Q: What does DFT-HSE06 give for the Ba 3d5/2 core level of BaNi2P4 (space group I4/mmm)?
A: The EB referred to the Fermi level is 775.43 eV.

Q: What does DFT-r2SCAN give for the Al(2p) photoemission peak of WAl4 (space group Cm, No. 8) (reference: aluminium, in space group 225)?
A: The EB referred to the Fermi level is 72.15 eV, the XPS chemical shift is -0.55 eV, the initial-state contribution to the core-level shift is -0.80 eV and the screening contribution to the core-level shift is 0.25 eV.

Task: estimate the DFT-r2SCAN result for the Cr(2p) photoemission peak of D8m Cr5Si3 (reference: chromium, in space group 229).
Answer: EB referred to the Fermi level 573.78 eV, XPS chemical shift -0.48 eV, initial-state contribution to the core-level shift -0.49 eV and screening contribution to the core-level shift 0.00 eV

Q: What does DFT-HSE06 give for the Ba 3d5/2 core level of BaMg2 (space group P63/mmc)?
A: The EB referred to the Fermi level is 776.21 eV.

Q: What does DFT-r2SCAN give for the Pt(4f) photoemission peak of Pt2Sn3 (space group P63/mmc, No. 194) (reference: platinum, in space group 225)?
A: The EB referred to the Fermi level is 72.08 eV, the XPS chemical shift is 1.01 eV, the initial-state contribution to the core-level shift is 0.32 eV and the screening contribution to the core-level shift is 0.69 eV.

Task: estimate the DFT-r2SCAN result for the Sc 2p core level of Sc2Ni4Al3 (space group Cmce) (reference: scandium, in space group 194).
Answer: EB referred to the Fermi level 398.66 eV, XPS chemical shift 0.36 eV, initial-state contribution to the core-level shift 0.10 eV and screening contribution to the core-level shift 0.26 eV

Q: What does DFT-r2SCAN give for the Al(2p) photoemission peak of ScTa2Al4 (space group I4/mmm, No. 139) (reference: aluminium, in space group 225)?
A: The EB referred to the Fermi level is 71.81 eV, the XPS chemical shift is -0.89 eV, the initial-state contribution to the core-level shift is -1.17 eV and the screening contribution to the core-level shift is 0.28 eV.

Task: estimate the DFT-r2SCAN result for the Fe 2p core level of Co2FeAl (space group P4/mmm) (reference: LaFePO, in space group 129).
Answer: EB referred to the Fermi level 707.91 eV, XPS chemical shift 1.11 eV, initial-state contribution to the core-level shift 0.66 eV and screening contribution to the core-level shift 0.45 eV